Task: estimate the DFT (r2SCAN) result for RbKNiH6 [P3m1, No. 156].
Answer: r2SCAN band gap before spin-orbit correction 3.62 eV

Task: estimate the DFT (r2SCAN) result for Pd3Pt2Cu6 [R-3m, No. 166].
Answer: L* value 84, CIELAB a* 1, b* 5 and CIELAB chroma C* 5

Q: What does DFT (r2SCAN) give for Sc2NbZn [P4/mmm, No. 123]?
A: The Sc-3d N(E_F) per eV per Sc atom is 0.74, the Nb-4d N(E_F) per eV per Nb atom is 0.96 and the Zn-3d N(E_F) per eV per Zn atom is 0.010.

Task: estimate the DFT (r2SCAN) result for Ca3Ga4Al4 [Immm, No. 71].
Answer: distance between nearest gallium atoms 2.54 Å, shortest Ga–Al bond length 2.56 Å and shortest Ca–Ga bond length 3.14 Å

Task: estimate the r²SCAN+rVV10 result for C14H32MgN10O16 [P-1, No. 2].
Answer: average volume per atom 8.5 Å³ per atom

Q: What does DFT (r2SCAN) give for Ca4N2ClF [R-3m, No. 166]?
A: The average volume per atom is 17.1 Å³ per atom.

Task: estimate the DFT (r2SCAN) result for TaNi2Cu [I4/mmm, No. 139].
Answer: N(E_F) 0.58 per eV per atom

Task: estimate the hybrid DFT (HSE06) result for monoclinic sodium carbonate.
Answer: calculated E_g 6.01 eV